First-principles data

According to HLE17, O6SrTeZr (space group P312) (at 6 GPa) has a median optical transition energy E_med of 9.863 eV.
At the PBEsol level, stannite copper zinc silicon sulfide (+0.8% biaxial strain in the (110) plane) shows a median optical transition energy E_med of 5.295 eV, an E(ε) − E(0) of 1.018 meV/atom and a mean in-plane stress (negative in compression) of 1.252 GPa.